DFT results

The recoil ejection of HfF4 from the surface of fluorinated monoclinic HfO2(-111), with 18.3 F per nm², then modified (O replaced by 2 F: 2.3 per nm²) (kick along the outward normal to the group HfF4 as a whole with ligands that it shared with its neighbours, which has 3 Hf-F and 2 F-Hf bonds to the surface and whose Hf lies 1.52 Å below the highest atom, 1.31 nm² cell at 0 K, one trajectory after a recoil of 10.42 eV) was studied in r²SCAN molecular dynamics (remark: may be off, as the trajectory didn't conserve energy well), where its greatest force pulling the HfF4 back equals 5.06 eV/Å, its rise of the HfF4 at the greatest force equals 0.77 Å, its angle of its flight from the normal (as the HfF4 comes clear) equals 55 degrees, its kinetic energy of its lateral motion (as the HfF4 comes clear) equals 1.09 eV, its kinetic energy of its rotation and vibration (as the HfF4 comes clear) equals 1.77 eV and its kinetic energy of the slab (as the HfF4 comes clear) equals 2.10 eV.